Calculated properties

At the r2SCAN level, Ba$_{4}$CaH$_{4}$(CN$_{2}$)$_{3}$ [P4/mbm] shows a magnetic moment per atom of 0.00 μB per atom.

At the r2SCAN+rVV10 level, ordered In$_{2}$Se$_{2.5}$S$_{0.5}$ [I$\bar{4}$m2] shows a magnetic moment per atom of 0.00 μB per atom.

According to r2SCAN, ordered CdSe$_{0.5}$S$_{0.5}$ [I4$_{1}$/amd] has a magnetic moment per atom of 0.00 μB per atom.

At the r2SCAN+rVV10 level, Sc$_{2}$HfPt$_{3}$SnSb$_{2}$ [Cmc2$_{1}$] shows a magnetic moment per atom of 0.00 μB per atom.

According to r2SCAN, Ti$_{2}$VN$_{3}$ [Pnma] has a magnetic moment per atom of 0.00 μB per atom.

According to HSEsol, AgScBr$_{4}$ [Cmmm] has a magnetic moment per atom of 0.00 μB per atom.

According to r2SCAN, Mg$_{3}$Pt$_{4}$Ag$_{2}$Ga$_{2}$Bi [I4/mmm] has a magnetic moment per atom of 0.00 μB per atom.

At the r2SCAN level, CaNiSi$_{2}$O$_{6}$ [C2/c] shows a magnetic moment per atom of 0.00 μB per atom.

According to r2SCANh, Lu$_{3}$TaO$_{7}$ [C222$_{1}$] has a magnetic moment per atom of 0.00 μB per atom.

At the r2SCAN level, Ca8Ta16O31 [Pm] shows a magnetic moment per atom of 0.00 μB per atom.

According to rev-vdW-DF2, Pt4Br7F9 [P1] has a magnetic moment per atom of 0.00 μB per atom.

According to HSE06, thortveitite-type Sc$_{2}$Si$_{2}$O$_{7}$ has a magnetic moment per atom of 0.00 μB per atom.

At the r2SCAN level, HfZr$_{3}$Fe$_{4}$Ge$_{2}$Si$_{2}$ [Pmm2] shows a magnetic moment per atom of 0.82 μB per atom.

According to r2SCAN, ZnAl [P6$_{3}$/mmc] has a magnetic moment per atom of 0.00 μB per atom.

According to r2SCAN, La8Ti7TcSb8O48 [P312] (remark: the magnetic order is undecided) has a magnetic moment per atom of 0.04 μB per atom.

At the r2SCAN level, Ba2B2O5 [P21] shows a magnetic moment per atom of 0.00 μB per atom.

According to r2SCAN, Ba$_{23}$Pb(BO$_{3}$)$_{8}$P$_{8}$ [P3m1] has a magnetic moment per atom of 0.00 μB per atom.

According to r2SCAN, Ti4In2C3 [P-3m1] has a magnetic moment per atom of 0.00 μB per atom.

At the r2SCAN level, IrO$_{2}$ [I4/m] shows a magnetic moment per atom of 0.00 μB per atom.

At the r2SCAN+D4 level, HfMo6S14I4Br2Cl6 [C2] shows a magnetic moment per atom of 0.00 μB per atom.

According to r2SCAN+rVV10, In2VO4(AsO4) [Amm2] has a magnetic moment per atom of 0.00 μB per atom.

According to r2SCAN, Na$_{3}$Sc$_{7}$Zr$_{3}$S$_{15}$ [Cm] has a magnetic moment per atom of 0.00 μB per atom.

According to revTPSS, NbZn$_{2}$Ga [P4/mmm] has a magnetic moment per atom of 0.00 μB per atom.

At the r2SCAN+rVV10 level, Cs6ZnSb2Te [R-3m] shows a magnetic moment per atom of 0.00 μB per atom.